DFT results

compound & space group & case & method & remark & substitutional energy [eV] \\
\hline
ordered Mg$_{0.5}$Hg$_{0.25}$Zn$_{0.25}$Te & P-4m2 & gallium on the zinc site, 1/4 substitution & BLYP & doubtful: it includes the strain energy of another functional's geometry & 0.54 \\